We ran PBEsol on SnSi5 (space group P3m1) and found that its bulk modulus B is 79 GPa.
We ran PBEsol on PtPdSe2 (space group P-3m1) and found that its bulk modulus B is 137 GPa.